DFT results

CsI2F (P4/mmm)
functional: r²SCAN+rVV10
enthalpy of formation: -1.48 eV/atom

rhombohedral arsenic telluride
functional: r2SCAN
m_h* along the heaviest direction: 0.16 m0
splitting between the top two valence bands at the VBM: 0.40 eV
smallest splitting between the lowest and next conduction bands near the conduction band minimum: 0.19 eV
minimum VB1–VB2 splitting over states near the VBM: 0.31 eV
complexity factor for electrons calculated with the r²SCAN functional: 5.3
lab value: As2Te3 (monoclinic, P21/c): hole mass = 0.5 m_e (density-of-states)